Simulation summary

Task: estimate the r²SCAN on PBEsol geometries result for randomly distributed substitutional Zr on Si sites in nickel monosilicide (NiSi) [No. 62] (defect-to-lattice-site ratio 6.2:100, corresponding to 12% of the silicon positions) (remark: many defects may have changed form on relaxing; a cell changed shape, which a film might not allow).
Answer: approximate percentage of the projected density of states at EF on Ni atoms 75 %, approximate percentage of the projected density of states at EF on Si atoms 14 % and approximate percentage of the projected density of states at EF on Zr atoms 11 %

Task: estimate the r²SCAN on PBEsol geometries result for randomly placed Ge atoms on W sites in W [Im-3m] (6.0 per 100 lattice sites).
Answer: approximate percentage of the projected density of states at EF on W atoms 98 % and approximate percentage of the projected density of states at EF on Ge atoms 2 %